An F atom (in F5W; bonded to W; F-W 1.90 Å; one of 4 alike) of the adsorbed product of the step WF6 → WF5* + F* on bare InAs(110) (coverage 0.64 per nm²) was studied in r2SCAN ΔSCF on r2SCAN+rVV10 geometries (remark: not checked against measurements; the product may have lower forms), where its initial-state part of the F 1s shift (relative to F bonded to W in gaseous WF6) equals -0.91 eV.
An F atom (in F4S, which has no bond to the surface; bonded to S; one of 2 alike) of reacted SF6 (split into F4S (with no bond to the surface) and 2 × F (on Ti)) on (111) face of TiN with NH filling all positions of the missing next nitrogen layer (surface coverage 1.08 nm⁻²) was studied in r2SCAN ΔSCF on r2SCAN+rVV10 geometries (remark: not checked against measurements; an idealized termination; other products may be lower), where its initial-state part of the F 1s shift (relative to F bonded to S in gaseous SF6, after adding the adsorbate-free surface's work function) equals -1.68 eV.